Crystal, Symmetry, Case, Method, Remark, Result, experiment
Pt2Au3Ag2, C2/m, -, HSE06, -, density of states within about 0.2 eV of the Fermi level 0.302 states/eV per atom, -
Cs2MnSe2, Ibam, "neutral F interstitial, 30-atom cell", LDA, not the ground state, net spin moment of the cell 29 μB; largest spin moment on one atom 4.651 μB, -
ordered ZnS0.25Se0.75, "P-43m, no. 215", "neutral Zn vacancy (V_Zn), 32-atom cell", HSE06, doubtful, net spin moment of the cell 0.250 μB; largest spin moment on one atom 0.038 μB, -
ordered Sn2SbTe2.5Se1.5, "P1, no. 1", -, r2SCAN, -, density 5.817 g/cm³; mean distance to the nearest neighbour 2.862 Å; lattice constant a 8.405 Å; lattice constant b 8.424 Å; lattice constant c 8.475 Å; mean distance from Se to its 4 nearest neighbours 2.952 Å, -
Cs1 Te1, "Pbam, no. 55", "Ba substituting for Cs (Ba_Cs), 25% Ba", LDA, "doubtful: the moment doesn't fit the electron count, so bands are partly filled on this k-mesh", net spin moment of the cell 0.724 μB; largest spin moment on one atom 0.162 μB, -
(010) Br5 Fr4 Rb1 surface, "Immm, no. 71", 3.6 Å film, r2SCAN, -, electron affinity 1.09 eV, -
IrRhAl4, -, "(010) film, about 7 Å thick (on the ordered crystal's own axes), with Ni for the outermost Al", HISS, -, net moment 0.45 μB per atom, -
Co1 Mn1 Ni2 Pd2 Pt6, "Pm, no. 6", -, r2SCAN, -, energy of formation -0.21 eV per atom, -
Ba3 O7 Ru2, "I4/mmm, no. 139", "neutral Ba vacancy (V_Ba) (12-fold site), 24-atom cell", HSE06, doubtful, net spin moment of the cell 10.08 μB, -
ordered WVS3.5Se0.5, "P3m1, no. 156", "neutral vanadium vacancy (Vac_V) (next to 6 S), 36-atom cell", HISS, -, largest spin moment on one atom 1.202 μB, -
B2 Ba1 Ga2 O7, "R32, no. 155", -, HSE06, -, onset of strong absorption (10 per μm) 7.299 eV; reflectance at 589 nm 4.914 %; refractive index at 589 nm 1.570; extinction coefficient at 589 nm 0.000; refractive index at 193 nm 1.776; extinction coefficient at 193 nm 0.069, -
BiInO3, R3c, -, HISS+SOC, -, computed band gap 4.59 eV, -
delafossite YCuO2, R-3m, "Rh substituting for Cu, 25% Rh", DD-RSH-CAM, -, computed widest gap near the Fermi level 3.255 eV; computed gap between filled and empty levels 3.255 eV; net spin moment of the cell 2 μB, undoped YCuO2 (phase not stated): optical gap = 3.5 eV
Al3 Fe1 Si2 Ti3, "P31m, no. 157", "Ga substituting for Si (Ga_Si), 1 in 6", HSE06, doubtful: the cell isn't fully relaxed, density of states within about 0.4 eV of the Fermi level 0.420 states/eV per atom, -
Ir1 Sb2 Zr6, "P-62m, no. 189", "As substituting for Sb (As_Sb), 16.7% As", PBEsol, -, density of states within about 0.4 eV of the Fermi level 0.786 states/eV per atom, -
Cl6 Mn1 Na2 Pb1, "R3, no. 146", "Cr substituting for Mn (Cr_Mn), 1 in 4", r2SCAN+rVV10, -, net spin moment of the cell 19 μB; largest spin moment on one atom 4.557 μB, -